First-principles data

Compound & Method & Remark & Result \\
\hline
amorphous Si50B32Y18 oxynitride with 47% N & r²SCAN with HSE06's shift & a learned potential made the glass & calculated optical band gap (Tauc) 4.62 eV; refractive index at a wavelength of 633 nm 1.826 \\
a-Al0.66Nb0.27Hf0.07O1.81 & r²SCAN with HSE06's shift & a learned potential made the glass & calculated optical band gap (Tauc) 4.26 eV; refractive index at a wavelength of 633 nm 1.928 \\
amorphous Hf42La30Al28 oxynitride with 14% N & r²SCAN with HSE06's shift & a learned potential made the glass & calculated optical band gap (Tauc) 4.40 eV; refractive index at a wavelength of 633 nm 2.056 \\
a-Ge0.06Si0.06As0.31Se0.57 & r²SCAN with HSE06's shift & a learned potential made the glass; this method failed a lab check: Tauc gap, between like materials & calculated optical band gap (Tauc) 1.64 eV \\
a-Sb0.05Se0.95 & r²SCAN with HSE06's shift & a learned potential made the glass; this method failed a lab check: Tauc gap, between like materials & calculated optical band gap (Tauc) 1.45 eV \\
a-Hf0.82La0.12Si0.06O1.94 & r²SCAN with HSE06's shift & a learned potential made the glass & calculated optical band gap (Tauc) 5.55 eV; refractive index at a wavelength of 633 nm 2.051 \\
a-Zr0.9Ge0.05Te0.05O2 & r²SCAN with HSE06's shift & a learned potential made the glass & calculated optical band gap (Tauc) 4.75 eV; refractive index at a wavelength of 633 nm 2.157 \\
amorphous Ta23Nb5Te72 oxide & r²SCAN with HSE06's shift & a learned potential made the glass & calculated optical band gap (Tauc) 3.49 eV; refractive index at a wavelength of 633 nm 2.189 \\
a-Hf0.75Al0.13Ta0.12O2 & r²SCAN with HSE06's shift & a learned potential made the glass & calculated optical band gap (Tauc) 5.13 eV; refractive index at a wavelength of 633 nm 2.072 \\
amorphous silicon aluminum oxynitride (Al/(Si+Al) = 0.34, N/(N+O) = 0.33) & r²SCAN with HSE06's shift & a learned potential made the glass & calculated optical band gap (Tauc) 5.42 eV; refractive index at a wavelength of 633 nm 1.724 \\
a-Ge0.16Sb0.19Te0.22S0.43 & r²SCAN with HSE06's shift & a learned potential made the glass; this method failed a lab check: Tauc gap, between like materials & calculated optical band gap (Tauc) 1.27 eV \\
a-Ge0.1Sb0.48Te0.27Se0.15 & r²SCAN with HSE06's shift & a learned potential made the glass; this method failed a lab check: Tauc gap, between like materials & calculated optical band gap (Tauc) 0.554 eV \\
amorphous silicon oxynitride (N/(N+O) = 0.78) & r²SCAN with HSE06's shift & a learned potential made the glass & calculated optical band gap (Tauc) 4.70 eV; refractive index at a wavelength of 633 nm 1.918 \\
a-Ge0.85Al0.1La0.05O1.93 & r²SCAN with HSE06's shift & a learned potential made the glass & calculated optical band gap (Tauc) 4.52 eV; refractive index at a wavelength of 633 nm 1.688 \\
a-Ge0.19Te0.74S0.07 & r²SCAN with HSE06's shift & a learned potential made the glass; this method failed a lab check: Tauc gap, between like materials & calculated optical band gap (Tauc) 0.687 eV \\
amorphous boron silicon oxynitride (Si/(B+Si) = 0.33, N/(N+O) = 0.5) & r²SCAN with HSE06's shift & a learned potential made the glass & calculated optical band gap (Tauc) 4.96 eV; refractive index at a wavelength of 633 nm 1.691 \\